Simulation summary

[HSE06 hybrid DFT] ferroelectric orthorhombic hafnia, point defect P_i (remark: a lower state may be missing; the guest may have taken a host atom's site; this method missed its lab check): lower end of the stable charge-state range = -3 e
[r2SCAN on HSE06 geometries] ordered Hf0.5Zr0.5O2 [Pc, #7], Ga_Hf–H_i, polar orthorhombic phase, Hf and Zr in alternate (001) planes, charge +1, spin 1/2, about C1 symmetry, nucleus: H with 1 O at 0.98 Å and 1 Zr at 2.42 Å, part of the defect, 3.43 Å from the atom with the most spin (remark: a lower, rearranged state exists): ¹H isotropic hyperfine coupling constant = -0.10 MHz, ¹H anisotropic hyperfine constant b (A∥ = a + 2b) = 1.59 MHz, atomic spin population (Voronoi partitioning) = 0.001 electrons
[transition-state theory with Eckart tunneling on ωB97M-V//ωB97X-D3(BJ)] gas-phase formation of MoO2ClI and SiCl3I from MoO2I2 and SiCl4 via ligand exchange (remark: not checked against measurements): log₁₀ reaction probability per collision (100 °C, high-pressure limit) = -24.0, log₁₀ reaction probability per collision (200 °C, high-pressure limit) = -20.1, log₁₀ reaction probability per collision (300 °C, high-pressure limit) = -17.6, log₁₀ reaction probability per collision (400 °C, high-pressure limit) = -15.8
[rev-vdW-DF2//r2SCAN+rVV10] fully OH-capped Si(111) (1:1 ratio of OH to top-layer Si), etch step (*Si)3Si(OH) + H2O(g) + H2O(g) → (*Si)2Si(OH)2 + *SiH + H2O(g) (H2O breaking the Si-Si back bond, with a second H2O as the proton's relay), 1.15 nm² surface cell (remark: r2SCAN+rVV10 missed its lab check on barriers; a barrierless path may exist; a higher saddle may lie on the way; the saddle covers only a later part of the step): ΔE‡ relative to the adsorbed reactants = 2.37 eV, saddle-point energy relative to the separated-reactant asymptote = 0.68 eV
[r2SCAN molecular dynamics] reconstructed variant of OH-bearing amorphous SiO2, one impact of a neutral 25 eV Ar atom, perpendicular impact on a slab at 0 K, lateral offsets of 1.06 Å from O lying 2.2 Å below the uppermost host atom and 1.50 Å from Si lying 2.4 Å below it, depth negative above that atom (remark: the total energy wasn't well conserved; one trajectory, not a mean; a learned potential made the glass): potential energy change at 36 fs = 8.98 eV, potential energy change at 46.5 fs = 13.51 eV, potential energy change at 87 fs = 12.61 eV, potential energy change at 147 fs = 12.38 eV, potential energy change at 180 fs = 10.21 eV, potential energy change at 229.5 fs = 9.18 eV
[r2SCAN+rVV10 on rescaled r2SCAN geometries] tantalum nitride [P-62m, #189], V_Ta–Br complex, most favorable of the nonequivalent Ta sites, Br surrounded by 6 N and 1 Ta, counting the cost of creating the vacancy, Br supplied by HBr with H2 evolution, Ta chemical potential from its elemental phase (remark: not checked against measurements): E_sol (no ZPE) = 7.69 eV, heat of solution with the ZPE correction calculated in r2SCAN = 7.70 eV
[DD-r2SCAN] 4H-SiC [P63mc], N on C's site next to a vacancy of C, on the hexagonal site of C and the quasi-cubic site of C, net spin 0 μB at charge +1 and 1 μB at charge 0, in a metastable form at charge +1 (remark: such values missed their lab check): E_rel (q = +1, from the q = 0 geometry) = 0.56 eV, electron–phonon coupling strength (Huang–Rhys factor) in charge state +1, from the geometry of charge state 0 = 13, effective phonon energy ħΩ in charge state +1, along the +1/0 configuration coordinate = 38 meV, E_rel (q = 0, from the q = +1 geometry) = 0.60 eV, electron–phonon coupling strength (Huang–Rhys factor) in charge state 0, from the geometry of charge state +1 = 13, effective phonon energy ħΩ in charge state 0, along the +1/0 configuration coordinate = 42 meV
[rev-vdW-DF2] the reaction HCOOH* → CHOH* + O* on Ru(10-15) precovered with 1.2 dmbd per nm², 1.69 nm² cell, dmbd: 2,3-dimethylbutadiene (remark: this method missed its lab check on clean surfaces' barriers): E_a of the reverse step, with the products adsorbed apart as the reference = 1.51 eV
[harmonic transition-state theory on optB88-vdW//rev-vdW-DF2] reaction Ni(tmeda)Cl2* → NiCl2* + tmeda* on Al/Ni-terminated NiAl(110) precovered with 21.9 Ni per nm², 1.64 nm² cell, tmeda: tetramethylethylenediamine (remark: the same calculation in rev-vdW-DF2 missed its lab check on clean surfaces' barriers; the path may rise further; only an estimate, as no saddle converged; may be too fast, as any rise to the separated fragments isn't counted): log10 of the reaction probability per incident gas molecule at 300 °C = 0.0
[harmonic transition-state theory on RPBE//rev-vdW-DF2] reaction SiCH3* → CH3* + Si* on Co/Si-terminated CoSi(100) precovered with 6.8 N per nm², surface cell area 1.17 nm² (remark: the surface itself rearranges; the layer rearranges into a lower form than its reference; the layer has a lower arrangement that the search missed; counts from the reactant's rearranged layer; may include a further rebuilding of the surface): log10 of the forward rate constant in s⁻¹ at 200 °C = 0.8, log10 of the forward rate constant in s⁻¹ at 300 °C = 2.8, log10 of the forward rate constant in s⁻¹ at 400 °C = 4.3
[rev-vdW-DF2] HCHO adsorbed on Al/Cu-terminated θ-CuAl2(101) (remark: this method missed its lab check on binding energies): harmonic Gibbs free energy of adsorption at 10 Pa and 200 °C = -0.28 eV, harmonic Gibbs free energy of adsorption at 10 Pa and 300 °C = -0.02 eV, harmonic Gibbs free energy of adsorption at 10 Pa and 400 °C = 0.24 eV
[DD-PBE0 on HSE06 geometries] alpha-quartz germania [P3121, #152], point defect Mg_Ge, charge +2, spin 2, about C1 symmetry, nucleus: Ge with 4 O at 1.72 to 1.82 Å, 3.42 Å from the atom with the most spin (remark: a lower, rearranged state exists; the ground state is unsure; the isotropic part lacks core polarization): isotropic hyperfine coupling A_iso of the ⁷³Ge nucleus = 4.28 MHz, anisotropic ⁷³Ge hyperfine coupling constant b (A∥ = a + 2b) = 0.09 MHz